First-principles data

We ran transition-state theory on HSE06//r²SCAN+rVV10 with r²SCAN+rVV10's prefactor on a single Ti adatom supported on a WSe₂ monolayer sheet (remark: the same calculation in r2SCAN+rVV10 missed its lab check on barriers) and found that its per-path rate constant for hopping in the lowest-barrier direction at 25 °C is 3.6e+09 s⁻¹, its per-path rate constant for hopping in the lowest-barrier direction at 100 °C is 1.8e+10 s⁻¹, its per-path rate constant for hopping in the lowest-barrier direction at 250 °C is 1.2e+11 s⁻¹ and its per-path rate constant for hopping in the lowest-barrier direction at 400 °C is 3.2e+11 s⁻¹.

We ran transition-state theory on RPBE with r²SCAN+rVV10's prefactor on a lone Co adatom on the Au-alloyed Cu(111) surface, with Au in 25% of top-layer sites (remark: not checked against measurements; the added element's arrangement is assumed) and found that its per-path rate constant for hopping in the lowest-barrier direction at 25 °C is 1.5e+08 s⁻¹, its per-path rate constant for hopping in the lowest-barrier direction at 100 °C is 9.9e+08 s⁻¹, its per-path rate constant for hopping in the lowest-barrier direction at 250 °C is 8.7e+09 s⁻¹ and its per-path rate constant for hopping in the lowest-barrier direction at 400 °C is 2.9e+10 s⁻¹.

We ran transition-state theory on PBEsol on a lone Co adatom on the Bi-alloyed Ru(0001) surface, with Bi in 25% of top-layer sites (remark: not checked against measurements; the adatom is metastable, as it's lower once it enters or rearranges the surface; the clean slab's structure differs between functionals; the added element's arrangement is assumed) and found that its per-path rate constant for hopping in the lowest-barrier direction at 25 °C is 0.00043 s⁻¹, its per-path rate constant for hopping in the lowest-barrier direction at 100 °C is 0.73 s⁻¹, its per-path rate constant for hopping in the lowest-barrier direction at 250 °C is 3600 s⁻¹ and its per-path rate constant for hopping in the lowest-barrier direction at 400 °C is 400000 s⁻¹.

When a single Ru adatom on monolayer h-BN under 1.5% of biaxial tension is calculated with transition-state theory on HSE06//r²SCAN+rVV10 with r²SCAN+rVV10's prefactor (remark: the same calculation in r2SCAN+rVV10 missed its lab check on barriers), the per-path rate constant for hopping in the lowest-barrier direction at 25 °C is 5.6e+06 s⁻¹, the per-path rate constant for hopping in the lowest-barrier direction at 100 °C is 8e+07 s⁻¹, the per-path rate constant for hopping in the lowest-barrier direction at 250 °C is 1.7e+09 s⁻¹ and the per-path rate constant for hopping in the lowest-barrier direction at 400 °C is 8.9e+09 s⁻¹.

When one zirconium atom adsorbed on the bare (001) face of β-phase Mo₂N is calculated with transition-state theory on rev-vdW-DF2 (remark: the same calculation in r2SCAN+rVV10 missed its lab check on barriers), the per-path rate constant for hopping in the lowest-barrier direction at 25 °C is 29 s⁻¹, the per-path rate constant for hopping in the lowest-barrier direction at 100 °C is 4200 s⁻¹, the per-path rate constant for hopping in the lowest-barrier direction at 250 °C is 1.2e+06 s⁻¹ and the per-path rate constant for hopping in the lowest-barrier direction at 400 °C is 2.9e+07 s⁻¹.

We ran transition-state theory on RPBE on a single W adatom on Ti(0001) under 3% of biaxial compression (remark: not checked against measurements; functionals disagree on its spin; the clean slab's structure differs between functionals; the prefactor is assumed, and may be tenfold off; only a scale, as the barrier is under 3 kT) and found that its per-path rate constant for hopping in the lowest-barrier direction at 400 °C is 7.7e+11 s⁻¹.

We ran transition-state theory on PBEsol with r²SCAN+rVV10's prefactor on a single As adatom on bare GaAs(110) (remark: the same calculation in r2SCAN+rVV10 missed its lab check on barriers; a lower route may have been missed) and found that its per-path rate constant for hopping in the lowest-barrier direction at 25 °C is 0.18 s⁻¹, its per-path rate constant for hopping in the lowest-barrier direction at 100 °C is 91 s⁻¹, its per-path rate constant for hopping in the lowest-barrier direction at 250 °C is 110000 s⁻¹ and its per-path rate constant for hopping in the lowest-barrier direction at 400 °C is 5.7e+06 s⁻¹.

When one Ta adatom on the Rh(111) surface biaxially compressed by 3% is calculated with transition-state theory on r²SCAN+rVV10 with PBEsol's prefactor (remark: not checked against measurements; the slab's magnetism may be an artefact), the per-path rate constant for hopping in the lowest-barrier direction at 25 °C is 6.6e+06 s⁻¹, the per-path rate constant for hopping in the lowest-barrier direction at 100 °C is 8.6e+07 s⁻¹, the per-path rate constant for hopping in the lowest-barrier direction at 250 °C is 1.6e+09 s⁻¹ and the per-path rate constant for hopping in the lowest-barrier direction at 400 °C is 8.2e+09 s⁻¹.

When a lone Co adatom on biaxially stretched graphene (1.5% tensile strain) is calculated with transition-state theory on PBEsol with r²SCAN+rVV10's prefactor (remark: the same calculation in r2SCAN+rVV10 missed its lab check on barriers; functionals disagree on its spin), the per-path rate constant for hopping in the lowest-barrier direction at 25 °C is 9.2 s⁻¹, the per-path rate constant for hopping in the lowest-barrier direction at 100 °C is 2100 s⁻¹, the per-path rate constant for hopping in the lowest-barrier direction at 250 °C is 1.1e+06 s⁻¹ and the per-path rate constant for hopping in the lowest-barrier direction at 400 °C is 3.3e+07 s⁻¹.

When a single Al adatom on Ta(110) under 1.5% of biaxial tension is calculated with transition-state theory on r²SCAN+rVV10 (remark: not checked against measurements), the per-path rate constant for hopping in the lowest-barrier direction at 25 °C is 61000 s⁻¹, the per-path rate constant for hopping in the lowest-barrier direction at 100 °C is 2.4e+06 s⁻¹, the per-path rate constant for hopping in the lowest-barrier direction at 250 °C is 1.6e+08 s⁻¹ and the per-path rate constant for hopping in the lowest-barrier direction at 400 °C is 1.6e+09 s⁻¹.

When a single Os adatom on Pd(111) is calculated with transition-state theory on PBEsol (remark: the same calculation in r2SCAN+rVV10 missed its lab check on barriers; functionals disagree on its spin; only a scale, as the barrier is under 3 kT), the per-path rate constant for hopping in the lowest-barrier direction at 100 °C is 1.4e+11 s⁻¹, the per-path rate constant for hopping in the lowest-barrier direction at 250 °C is 3.2e+11 s⁻¹ and the per-path rate constant for hopping in the lowest-barrier direction at 400 °C is 5e+11 s⁻¹.

When a single Ge adatom on bare α-quartz SiO2(0001), closed by siloxane bridges is calculated with transition-state theory on PBEsol with r²SCAN+rVV10's prefactor (remark: the same calculation in r2SCAN+rVV10 missed its lab check on barriers), the per-path rate constant for hopping in the lowest-barrier direction at 25 °C is 1.4e+09 s⁻¹, the per-path rate constant for hopping in the lowest-barrier direction at 100 °C is 6.4e+09 s⁻¹, the per-path rate constant for hopping in the lowest-barrier direction at 250 °C is 3.6e+10 s⁻¹ and the per-path rate constant for hopping in the lowest-barrier direction at 400 °C is 9.4e+10 s⁻¹.

We ran transition-state theory on PBEsol with r²SCAN+rVV10's prefactor on a sodium adatom on platinum (111) (remark: the same calculation in r2SCAN+rVV10 missed its lab check on barriers; only a scale, as the barrier is under 3 kT) and found that its per-path rate constant for hopping in the lowest-barrier direction at 25 °C is 4.9e+11 s⁻¹, its per-path rate constant for hopping in the lowest-barrier direction at 100 °C is 6e+11 s⁻¹, its per-path rate constant for hopping in the lowest-barrier direction at 250 °C is 7.6e+11 s⁻¹ and its per-path rate constant for hopping in the lowest-barrier direction at 400 °C is 8.7e+11 s⁻¹.

When a single Ge atom adsorbed on clean GaN(101̄0) is calculated with transition-state theory on r²SCAN+rVV10 (remark: this method missed its lab check on barriers; a lower site may have been missed; the adatom is metastable, as it's lower once it enters or rearranges the surface; assumes that the spin changes freely along the path), the per-path rate constant for hopping in the lowest-barrier direction at 25 °C is 53000 s⁻¹, the per-path rate constant for hopping in the lowest-barrier direction at 100 °C is 2.1e+06 s⁻¹, the per-path rate constant for hopping in the lowest-barrier direction at 250 °C is 1.3e+08 s⁻¹ and the per-path rate constant for hopping in the lowest-barrier direction at 400 °C is 1.3e+09 s⁻¹.

We ran transition-state theory on rev-vdW-DF2 on a single Pb adatom supported on a MoTe₂ monolayer sheet (remark: the same calculation in r2SCAN+rVV10 missed its lab check on barriers; the prefactor is assumed, and may be tenfold off) and found that its per-path rate constant for hopping in the lowest-barrier direction at 25 °C is 1.9e+11 s⁻¹.

We ran transition-state theory on r²SCAN+rVV10 on one Na adatom on Si(111):Cl (one Cl on each surface Si) (remark: this method missed its lab check on barriers; may depend on the cell and k-mesh) and found that its per-path rate constant for hopping in the lowest-barrier direction at 25 °C is 7.4e+09 s⁻¹, its per-path rate constant for hopping in the lowest-barrier direction at 100 °C is 2.6e+10 s⁻¹ and its per-path rate constant for hopping in the lowest-barrier direction at 250 °C is 1.1e+11 s⁻¹.